Calculated properties

Crystal & Space group & System & Theory & Result \\
\hline
ordered HgS0.5Te0.5 & P-4m2 & +1.5% [001] uniaxial strain & PET-OMAD-S+D3(BJ) (machine-learned potential) & energy difference ΔE with respect to the unstrained lattice 0.584 meV/atom; stress along the uniaxial loading direction (positive for tension) 0.411 GPa \\
CuPt-ordered In0.5Ga0.5As & - & (0001) plane strained biaxially by +3.6% & DFT (PBE) & energy difference ΔE with respect to the unstrained lattice 22.59 meV/atom; direction-averaged in-plane stress σip (positive for tension) 3.546 GPa \\
ScGe2SbTe5 & P3m1 & +2% (0001) biaxial strain, out-of-plane dimension fixed & DFT (LDA) & energy difference ΔE with respect to the unstrained lattice 7.618 meV/atom; direction-averaged in-plane stress σip (positive for tension) 2.134 GPa \\
ordered In0.25Ga0.75Se & P3m1 & under uniaxial strain of +1.5% in the [11-20] direction, other dimensions fixed & PBE+D3(BJ) & energy difference ΔE with respect to the unstrained lattice 1.344 meV/atom; stress along the uniaxial loading direction (positive for tension) 1.207 GPa \\
α-quartz silica & P3_121 & (0001) plane strained biaxially by -1% & non-SCC DFTB (tight binding) & energy difference ΔE with respect to the unstrained lattice 0.595 meV/atom; direction-averaged in-plane stress σip (positive for tension) -0.797 GPa \\
PbSi4CGe4 & Imm2 & (001) plane strained biaxially by +2% & PET-MAD-S 1.6 (machine-learned potential) & energy difference ΔE with respect to the unstrained lattice 6.387 meV/atom; direction-averaged in-plane stress σip (positive for tension) 2.436 GPa \\
LiPt7 & Fm-3m & under uniaxial strain of +1.6% in the [110] direction, other dimensions fixed & GFN1-xTB (tight binding) & energy difference ΔE with respect to the unstrained lattice 3.488 meV/atom; stress along the uniaxial loading direction (positive for tension) 3.307 GPa \\
InAl2GaPAs3 & Pm & +1% biaxial strain in the (001) plane & PET-OMAD-S+D3(BJ) (machine-learned potential) & energy difference ΔE with respect to the unstrained lattice 1.946 meV/atom; direction-averaged in-plane stress σip (positive for tension) 1.361 GPa \\
Sr2RuSnO6 & C2/m & under uniaxial strain of +3% in the [001] direction, other dimensions fixed & SevenNet-l3i5 (machine-learned potential) & energy difference ΔE with respect to the unstrained lattice 9.730 meV/atom; stress along the uniaxial loading direction (positive for tension) 7.667 GPa \\
Cu2Sc3GaO8 & R-3m & (11-20) plane strained biaxially by +1.5% & MACE-MPA-0 (machine-learned potential) & energy difference ΔE with respect to the unstrained lattice 3.938 meV/atom; direction-averaged in-plane stress σip (positive for tension) 3.535 GPa \\
ordered Ga1.5Al0.5O3 & Cm & -2% [010] uniaxial strain & PET-OMat-S+D3(BJ) (machine-learned potential) & energy difference ΔE with respect to the unstrained lattice 3.852 meV/atom; stress along the uniaxial loading direction (positive for tension) -5.956 GPa \\
ordered Sn0.625Si0.375 & Cm & +2.25% shear deformation between [010] and [001] & DFT (PBEsol) & energy difference ΔE with respect to the unstrained lattice 1.387 meV/atom; tangential stress 0.707 GPa \\